Computed values

[r2SCAN+rVV10] freestanding Hf0.5Zr0.5O2 membrane with (011) faces and 8 cation layers, derived from the monoclinic P21/c polymorph, alternately stacked Hf and Zr planes, NH replacing O at a coverage of 3 per 38 Å² cell on each face (remark: not checked against measurements; sensitive to the arrangement of H): mean cation Bader charge QB in cation layer 7 from the higher-vacuum-level side = 2.59 e, mean cation Bader charge QB in cation layer 8 from the higher-vacuum-level side = 2.52 e
[r2SCAN+rVV10] freestanding HfO2 membrane with (011) faces and 8 cation layers, derived from the polar oIII polymorph (Pca2_1), polar direction c, 37 Å² surface cell with 1 H⁺ attached to the negative face and 1 Cl⁻ to the positive face (remark: not checked against measurements): cation Bader charge averaged over cation layer 7 (layer 1 at the positive polar face) = 2.67 e, cation Bader charge averaged over cation layer 8 (layer 1 at the positive polar face) = 2.61 e
[r2SCAN+rVV10] T-phase (P42/nmc) ZrO2 (100) film with 8 layers of metal ions and vacuum on both sides, indexed with a = 3.6 Å, b = 3.6 Å, c = 5.2 Å, 3 × (O → NH) per 37 Å² on each surface (remark: not checked against measurements; it may have no barrier to the lower form; sensitive to the arrangement of H; only metastable): mean cation Bader charge QB in cation layer 7 from the higher-vacuum-level side = 2.61 e, mean cation Bader charge QB in cation layer 8 from the higher-vacuum-level side = 2.53 e
[r2SCAN+rVV10] free-standing (110) film of 16 cation layers cut from zinc blende (F-43m) AlN, indices defined for lattice constants 4.4, 4.4, 4.4 Å, nothing adsorbed (remark: not checked against measurements): layer-averaged cation Bader charge (cation layer 7 from the surface, mean of top and bottom) = 2.41 e, layer-averaged cation Bader charge (cation layer 8 from the surface, mean of top and bottom) = 2.41 e